First-principles data

trigonal lanthanum oxyselenide (La2O2Se) in P-3m1, no. 164, (11-20)-oriented surface, 6.1 Å thick layer
functional: HSE06@PBE
calculated minimum direct band gap: 3.170 eV

orthorhombic AlGaP2 in Pmmn, no. 59, (001)-oriented surface, 21.6 Å thick layer
functional: RPBE
remark: doubtful: it includes the strain energy of another functional's geometry
γ_surf: 0.3 J m-2

CsRbY2Cd2N4 in P222
functional: optB88-vdW
me*: 0.29 m_e

trigonal strontium digermanide (SrGe2) in P-3m1, no. 164, (11-20)-oriented surface, 12.5 Å thick layer
functional: PET-OMat-S (machine-learned potential)
γ_surf: 0.6 J m-2

ThCd2, film with its surfaces parallel to the (11-20) planes, roughly 8 angstroms thick
functional: LDA (VWN)
average DOS within approximately ±0.2 eV of the Fermi level: 1.087 states/eV per atom

monoclinic TiSn2S6 in C2/m, no. 12
functional: AM05
remark: doubtful: the gap is so narrow that the bands may be inverted
direction-averaged hole mass mh (harmonic mean): 0.583 m_e

In2SeS in P3m1, sheet, 1 layer
functional: optB88-vdW
cleavage energy: 0.3 J m-2

Pt2GeSi, (001) film, about 7 Å thick (on the ordered crystal's own axes), with Pb for the outermost Ge
functional: PBEsol
work function: 4.4 eV

CoNiAl2 in P21, (001) surface, 13.7 Å film
functional: r2SCAN
mean nearest-neighbour distance: 2.367 Å
geometric slab thickness excluding atomic radii: 12.87 Å
minimum interatomic distance: 2.327 Å

tetragonal magnesia (MgO) in P4_2/mnm, no. 136, V_O×, 32-atom supercell, Mg-rich conditions
functional: SevenNet-l3i5+D3(BJ) (machine-learned potential)
formation energy: 1.1 eV

trigonal PtNi2Cu2Al5 in P3m1, no. 156, (11-20)-oriented surface, 4.0 Å thick layer
functional: LDA
γ_surf: 1.7 J m-2

H2MnO2, freestanding sheet
functional: PBEsol
average in-plane Young's modulus of the sheet: 45.36 N/m
largest local magnetic moment (spin contribution): 4.147 μB

V2PAsS6 in Cm, sheet, 2 layers
functional: PBE+D3(BJ)
average DOS within approximately ±0.2 eV of the Fermi level: 0.520 states/eV per atom
spin polarisation in the vicinity of the Fermi level: 99.90 %
largest local magnetic moment (spin contribution): 1.803 μB

trigonal GaAlNAs in P3m1, no. 156
functional: PBE
calculated bandgap: 0.0 eV

tetragonal Hf3CN2 in I4/mmm, no. 139, (001)-oriented surface, 6.9 Å thick layer
functional: PBE
average DOS within approximately ±0.2 eV of the Fermi level: 0.251 states/eV per atom

MnP-type palladium monosilicide, (001)-oriented surface, 12.2 Å thick layer
functional: PBEsol
γ_surf: 1.8 J m-2

Janus PtSSe in P3m1, no. 156
functional: PBE+D3(BJ)
heat of formation: -0.4 eV per atom

orthorhombic MnFePBr in Pmm2, no. 25, freestanding sheet, 4-layer
functional: rVV10
average DOS within approximately ±0.2 eV of the Fermi level: 0.672 states/eV per atom
spin polarisation in the vicinity of the Fermi level: 41.28 %
largest local magnetic moment (spin contribution): 2.443 μB

wolframite-type magnesium tungsten oxide, (001)-oriented surface, 4.9 Å thick layer
functional: PBEsol
γ_surf: 1.0 J m-2

tetragonal Pb2SnSe2Te in I4/mmm, no. 139, (110)-oriented surface, 9.2 Å thick layer
functional: PBE
electron affinity χ: 3.7 eV

In4GaP3As2 in R3m
functional: PBEsol
volume per atom: 25 Å³ per atom

tetragonal PtCu2 in I4/mmm, no. 139, (100)-oriented surface, 4.1 Å thick layer
functional: PBEsol
γ_surf: 2.2 J m-2

monoclinic WMo3S8 in Pm, no. 6
functional: LDA
average DOS within approximately ±0.4 eV of the Fermi level: 0.321 states/eV per atom

trigonal PtNiAl3 in P3m1, no. 156, (11-20)-oriented surface, 4.1 Å thick layer
functional: PBEsol
remark: doubtful: it includes the strain energy of another functional's geometry
γ_surf: 1.9 J m-2

MoFe3 in P63/mmc, (0001) surface, 4.0 Å film
functional: EAM (force field)
γ_surf: 1.4 J m-2

Janus SnSSe in P3m1, Br substituting for S, 1 in 9
functional: r2SCAN+D3(BJ)
substitution energy E_sub: 0.0 eV

hexagonal Nb3VN4 in P-6m2, no. 187, (11-20)-oriented surface, 7.3 Å thick layer
functional: PBE
average DOS within approximately ±0.2 eV of the Fermi level: 0.573 states/eV per atom

trigonal SnSi2Ge3 in P3m1, no. 156
functional: PBEsol
lattice parameter a: 4.065 Å
c-axis length: 9.958 Å
mass per unit volume: 4.578 g/cm^3
mean nearest-neighbour distance: 2.439 Å
shortest distance between non-H atoms: 2.342 Å

Ga2SeS in P-6m2
functional: PBE0
calculated maximum gap around the Fermi energy: 2.695 eV
calculated occupied-unoccupied gap: 2.695 eV

rocksalt aluminum arsenide in Fm-3m, no. 225, Si_Al, 1 of 16 replaced
functional: LDA
average DOS within approximately ±0.4 eV of the Fermi level: 0.386 states/eV per atom

tetragonal Al2AsSb in P-4m2, no. 115, P_As, 1 of 8 replaced
functional: PBEsol
lattice parameter a: 4.178 Å
c-axis length: 5.918 Å
mean dopant–neighbour distance over the 4 closest atoms: 2.424 Å
lattice volume change on a per-atom basis: -0.719 %

GeSi3 in P3m1, (11-20) surface, 7.8 Å film, hydrogen-capped
functional: PBEsol
electron affinity χ: 3.2 eV